Q: What does HSE06 give for cubic Ti₄Si₃C (Pm3̄m) (remark: doubtful: the cell and its end members may not have kept one structure)?
A: The energy of mixing from TiC and TiSi in the Fm-3m structure is 312.4 meV/atom.